wurtzite AlN [P63mc], Ca on Al's site next to Hf on Al's site, charge +1, spin 1/2, about C1 symmetry, nucleus: N with 4 Al at 1.85 to 1.90 Å, 2.76 Å from the atom with the most spin by r2SCAN on HSE06 geometries → quadrupole coupling eQVzz/h of ¹⁴N -0.10 MHz, net spin on the atom (in its Voronoi cell) 0.072 electrons
hexagonal GaN, Pt_{Ga}, charge +1, spin 1, about Cs symmetry, nucleus: N with 3 Ga at 1.95 to 1.96 Å and 1 Pt at 2.11 Å, 2.11 Å from the atom with the most spin by r2SCAN on HSE06 geometries (remark: the ground state is unsure) → quadrupole coupling eQVzz/h of ¹⁴N 1.37 MHz, net spin on the atom (in its Voronoi cell) 0.328 electrons
h-BN [P63/mmc], N_{B}–V_{B} pair, at the measured lattice, charge 0, spin 1/2, about Cs symmetry, nucleus: N with 3 B at 1.44 to 1.49 Å, 2.46 Å from the atom with the most spin by PBEsol on HSE06 geometries (remark: the sign means little, as η is near 1) → quadrupole coupling eQVzz/h of ¹⁴N 0.11 MHz
beta-Si3N4, Ag_{Si}, charge 0, spin 3/2, about Cs symmetry, nucleus: N with 2 Si at 1.73 Å and 1 Ag at 1.97 Å, with the most spin by r2SCAN on HSE06 geometries → quadrupole coupling eQVzz/h of ¹⁴N -0.96 MHz, net spin on the atom (in its Voronoi cell) 0.702 electrons